Calculated properties

r²SCAN+rVV10 predicts that the reaction O-H* + W(NtBu)2(NMe2)2 → O-W(NtBu)(NHtBu)(NMe2)2* (addition across a double bond) on α-cristobalite SiO2(101) slab with 4.9 single Si–OH groups per square nanometer of surface (1.63 nm² cell) (remark: not checked against measurements) has a transition-state energy above the adsorbed reactants of 0.31 eV, an ETS relative to the separated reactants of -0.86 eV, a ΔE‡_rev of 0.71 eV and a maximum cumulative rise in energy from any state to a later one on the reaction profile, net of any dips of 0.31 eV.

r²SCAN + one-dimensional multiphonon theory with HSE06 coupling gives Nb on Hf's site next to Si on Hf's site in monoclinic HfO2 (P21/c) (net spin 1 μB at charge -2 and 2 μB at charge -3) (remark: may be a broken-symmetry spin state; the pair isn't bound at some charges; such values missed their lab check badly, and real capture can be far faster) an electron capture cross-section σn at 300 K via direct multiphonon emission, defect charge q = -2 before capture of 3.2e-21 cm².